First-principles data

With WC, we obtain for the ordered In0.2Al0.8P0.2Sb0.8(100) surface [#82] (slab thickness = 19.2 Å) an E_vac − E_CBM of 4.19 eV.

Calculations on a Mn-for-Ni substitution (4-fold site) in Y2RuNi3Si4 [#115] (substitution level 1/12) with BEEF-vdW yield an electronic density of states near the Fermi level (within about 0.4 eV) of 0.434 states/eV per atom, a spin polarization near the Fermi level of -4.19 %, a net spin magnetisation per cell of 2.347 Bohr magnetons and a maximum spin magnetic moment on a single atom of 2.477 Bohr magnetons.

Calculations on Ga3Al2N2P3 [I-4m2] with MACE-MPA-0 (machine-learned potential) (remark: without LO-TO splitting) yield a highest phonon wavenumber at q = 0 (without LO–TO splitting) of 478 cm-1.

With HSE, we obtain for Hf3Fe2In [#123] an electronic density of states near the Fermi level (within about 0.2 eV) of 0.416 states/eV per atom.

With mBEEF, we obtain for neutral vanadium on the Hf site (site 3 of 4) in VHf4TaC6 [#1] (36 atoms per supercell, pure elements as reference) (remark: doubtful: it includes the strain energy of another functional's geometry) a defect formation enthalpy ΔH_f of 2.09 eV.

With WC, we obtain for Ir substituting for Co in CaCoGa4 [P21/m] (1 in 4) an electronic density of states near the Fermi level (within about 0.4 eV) of 0.499 states/eV per atom.

Calculations on the (11-20) surface of TaCoNiSi3 [R3m] (5.8 Å film) with HSE yield an electronic density of states near the Fermi level (within about 0.2 eV) of 0.254 states/eV per atom.

With r²SCAN, we obtain for K2MgCoH6 [P-3] an electronic density of states near the Fermi level (within about 0.4 eV) of 0.281 states/eV per atom.